| formula | symmetry | theory | enthalpy of formation [eV per atom] | measured |
|---|---|---|---|---|
| trigonal AgBiSnSe3 | P3m1 | r2SCAN+rVV10 | -0.4 | - |
| trigonal NaSbTeO6 | P312 | r2SCAN+rVV10 | -1.5 | - |
| monoclinic InGeSiP | Cc | r2SCAN+rVV10 | -0.1 | - |
| tetragonal LiSc2Al5 | I4/mmm | r2SCAN+rVV10 | -0.4 | - |
| trigonal MoAsTe2 | P-3m1 | r2SCAN+rVV10 | -0.2 | - |
| Ta3Be2GaC | Fd-3m | GGA-PBEsol | -0.4 | - |
| orthorhombic CsAgCuNbTe4 | Ama2 | r²SCAN | -0.6 | - |
| rock-salt lanthanum phosphide | Fm-3m | r2SCAN+rVV10 | -1.8 | formation enthalpy -72.2 kcal/mol, or -1.57 eV/atom (NaCl type) |
| cubic Nb12Sn3Sb | Fm-3 | r²SCAN | -0.3 | - |
| ZrSnSi2Se6 | P312 | r2SCAN+rVV10 | -0.8 | - |
| monoclinic Tl2PdAs4Se6S2 | C2/m | r2SCAN+rVV10 | -0.2 | - |
| triclinic K2I4O11 | P1 | HSE | -0.5 | - |